DFT results

Task: estimate the RPBE result for the (11-20) surface plane of FeNiAs4 (R-3m, rhombohedral) (d_slab = 6.1 Å) (remark: doubtful).
Answer: work function 4.71 eV

Task: estimate the DFT-PBE result for Ti4Ni4GeSi3 (Pm, monoclinic) (remark: doubtful: it includes the strain energy of another functional's geometry).
Answer: enthalpy of formation -0.79 eV/atom

Q: What does SevenNet-0 (machine-learned potential) give for K4NaCuSb2 (R-3m, rhombohedral)?
A: The C11 is 27.47 GPa, the C12 is 15.99 GPa, the C13 is 7.49 GPa, the C33 is 35.35 GPa, the C44 is 2.61 GPa and the highest Γ-point phonon frequency of the simulation cell is 244.8 cm⁻¹.

Task: estimate the DFT-PBE result for tin replacing gallium (next to 4 As) in Ga2AlNAs2 (Imm2, orthorhombic) (1 out of 10) (remark: doubtful: it includes the strain energy of another functional's geometry).
Answer: ΔE_sub 1.17 eV